r2SCAN+rVV10 with HSE06 band edges predicts that BaSe₃ (100) deposited on Ag₂BaS₂ (0001) has a valence band step from Ag₂BaS₂ to BaSe₃ of -0.335 eV and a conduction band step from Ag₂BaS₂ to BaSe₃ of -0.465 eV.
r2SCAN+rVV10 with HSE06 band edges predicts that AlN (101̄0) deposited on BaHBr (001) has a valence band step from BaHBr to AlN of 0.0538 eV and a conduction band step from BaHBr to AlN of 1.62 eV.
r2SCAN+rVV10 gives the AlF₃ (011̄2)/Ca₂Ge (001) interface a work per unit area to separate the interface into two free surfaces of 0.811 J m⁻², a shortest distance across the interface of 2.23 Å and an interface dipole barrier of 2.76 eV.
r2SCAN+rVV10 predicts that the Cu (110)/CsGeI₃ (112̄0) interface has a shortest distance across the interface of 2.47 Å and an interface dipole barrier of -1.00 eV.
a dielectric-dependent hybrid + spin-orbit coupling predicts that PbSnO3/BaSn0.25Ti0.75O3 on PbSnO3(001) (remark: this method failed a lab check: barrier for electrons) has a conduction band step from PbSnO₃ to BaSn₀.₂₅Ti₀.₇₅O₃ of -0.155 eV.
r2SCAN+rVV10 predicts that the AlB2-type YSi₂ (112̄0)/TaS₃ (102̄) interface has a work per unit area to separate the interface into two free surfaces of 0.648 J m⁻², a shortest distance across the interface of 2.24 Å and a Φ(YSi₂) − Φ(TaS₃) of -0.818 eV.
r2SCAN+rVV10 with HSE06 band edges gives F-43m CdTe(111)B on P63/mmc MoTe2(0001) a valence band step from MoTe₂ to CdTe of 0.324 eV and a conduction band step from MoTe₂ to CdTe of 0.407 eV. Experimentally, the interface of MoTe2 with CdTe (zincblende) has a valence band offset of 0.03 eV (MoTe2's edge is the higher, textured CdTe(111) film on MoTe2(0001), photoemission).
r2SCAN+rVV10 predicts that the hexagonal Co (0001)/NbGa₃ (101) interface has a work per unit area to separate the interface into two free surfaces of 3.51 J m⁻², a shortest distance across the interface of 2.28 Å and a Φ(Co) − Φ(NbGa₃) of 0.435 eV.
r2SCAN+rVV10 with HSE06 band edges gives NaF (100) deposited on AgAlSe₂ (110) a valence band step from AgAlSe₂ to NaF of -3.64 eV and a conduction band step from AgAlSe₂ to NaF of 2.89 eV.
r2SCAN+rVV10 with HSE06 band edges gives CdSnP₂ (100) covered by Y₃Ge₅ (011) (remark: this method failed a lab check: a barrier's change between two metals on one substrate) an electron injection barrier of 0.226 eV and a hole injection barrier of 0.973 eV.
r2SCAN+rVV10 predicts that the rhombohedral InSe (0001)/KNdTe₂ (101̄1) interface, lattice match 2 has a work per unit area to separate the interface into two free surfaces of 0.202 J m⁻², a shortest distance across the interface of 3.28 Å and an interface dipole barrier of 0.456 eV.
r2SCAN+rVV10 gives a CuAu (101)/Ca-terminated CaTiO₃ (010) stack a metal–substrate distance of 2.57 Å.
r2SCAN+rVV10 predicts that the Ag (111)/MgB₄ (100) interface has a shortest distance across the interface of 2.29 Å and an interface dipole barrier of 0.607 eV.
r2SCAN+rVV10 predicts that the Ti₅Si₃ (101̄0)/SiC (110) [F4̄3m] interface (remark: this method failed a lab check: work of separation) has a work per unit area to separate the interface into two free surfaces of 4.31 J m⁻².
r2SCAN+rVV10 with HSE06 band edges gives Sc₂Se₃ (001) deposited on CdF₂ (110) a valence band step from CdF₂ to Sc₂Se₃ of 5.00 eV and a conduction band step from CdF₂ to Sc₂Se₃ of 1.02 eV.
r2SCAN+rVV10 gives the ZnGeN₂ (010)/Cu₂ZnSnS₄ (100) interface a work per unit area to separate the interface into two free surfaces of 1.16 J m⁻², a shortest distance across the interface of 1.70 Å and an interface dipole barrier of -0.0665 eV.